{"formula": "Si dangling bond (backed by two Ge and one Si) with Sb in place of the Si near the interface of HfO2/SiO2 on Si0.75Ge0.25(001) strained to Si", "case": "0.6 Å into Si0.75Ge0.25 from interface 4, the lower-side (001) Si0.75Ge0.25–SiO2 interface", "xc": "HISS", "remark": "one site in one model; shallow levels aren't counted", "stable charge state across the Si0.75Ge0.25 band gap [e]": 0.00}
{"formula": "Si dangling bond (backed by two Si and one Ge) with added F near the interface of SiO2 on Si0.75Ge0.25(110) strained to Si", "case": "within Si0.75Ge0.25, 0.9 Å from interface no. 2", "xc": "HSE06", "remark": "one site in one model; shallow levels aren't counted; a lower structure may be missing", "stable charge state across the Si0.75Ge0.25 band gap [e]": 0.00}